Computed values

1. Zn3Cd2S2Te3 in Cm: PBEsol+D3 Cd5S2Te3–Zn5S2Te3 mixing energy (Imm2 endmembers as reference) 3.945 meV per atom